First-principles data

monoclinic Ga2S3 (space group Cc) was studied in DFT-r2SCAN, where its ΔHf equals -0.8 eV/atom. Experimentally, Ga2S3 (Cc) has a formation enthalpy of -122.8 kcal/mol (298 K).